InGaZnO4 in the amorphous state, Ga atom (with a share of the trapped electrons; neighbours O at 1.85, 1.88 and 1.89 Å; nearest metal Zn at 2.48 Å; 1.71 Å from the defect) at an O vacancy (charge 0; the missing O was bonded to 1 Ga and 2 Zn; nearest metals Zn at 1.6 Å, Ga at 1.7 Å, Zn at 1.8 Å, Zn at 2.7 Å and Zn at 3.3 Å); r²SCAN (remark: a learned potential made the glass); change in s-orbital occupation in the atomic sphere relative to the same atom in the defect-free structure 0.07